- Ba2Ta2O7 (space group Cmcm), temperature: 1600: PET-MAD, by classical dynamics mean linear thermal expansion coefficient from 300 to 1600 K by molecular dynamics with a universal interatomic potential 16.2 10⁻⁶/K
- Ir3Si (space group I4/mcm), temperature: 1600: PET-MAD, by classical dynamics mean linear thermal expansion coefficient from 300 to 1600 K by molecular dynamics with a universal interatomic potential 9.5 10⁻⁶/K